Simulation summary

Within DFT (PBEsol), a platinum substitutional on palladium (site 1 of 3) in Mg2Pd8Zn in P4/mmm, #123 (substitution level 1/32) is found to have a density of states within about 0.4 eV of the Fermi level of 0.733 states/eV per atom.